Calculated properties

With rev-vdW-DF2//r2SCAN+rVV10, we obtain for the etch step (*Ge)GeCl3 → *GeCl + GeCl2(g) (GeCl2 leaving; once the site has reacted with 2 HCl) on Ge(100)-(2×1), with one H on each dimer atom (1.28 nm² cell) (remark: r2SCAN+rVV10 missed its lab check on barriers) an activation barrier of 0.56 eV and an overall barrier (largest rise from any state to a later one, desorption included) of 0.91 eV.

Calculations on the reaction In-O-H* + TiCl4 → In-O-TiCl3* + HCl (next cycle's ligand exchange; following O-H* + InMe3 → O-InMe2* + CH4 and then O-InMe2* + H2O → O-InMe(OH)* + CH4 and then O-InMe(OH)* + H2O → O-In(OH)2* + CH4; the grafted In is bonded to one O and one OH of the surface) on α-cristobalite SiO₂(101) at a hydroxyl coverage of 4.9 nm⁻² (one OH per silanol Si) (1.63 nm² cell) with rev-vdW-DF2//r2SCAN+rVV10 (remark: r2SCAN+rVV10 missed its lab check on barriers; a lower path may exist; other bonds change too; the starting surface has a lower form) yield an activation barrier (from the adsorbed state) of 0.96 eV, a transition-state energy (relative to the separated reactants) of -0.36 eV and a reverse barrier (from the adsorbed products) of 0.31 eV.

With HSE06-D3(BJ)//r2SCAN+rVV10 with a CCSD(T) cluster correction, we obtain for the etch step (*Si)SiF3 + Br(g) → *Si• + SiBrF3(g) (Br• breaking the last Si-Si back bond; once the site has reacted with 2 F2) on Si(111) covered by 1 ML F (one per top Si atom) (1.15 nm² cell) (remark: this method missed its lab check on barriers; an adsorbed atom starts beneath the surface; its electronic state is in doubt; semilocal DFT tends to lower or remove radicals' barriers) an activation barrier (from the adsorbed state) of 0.59 eV.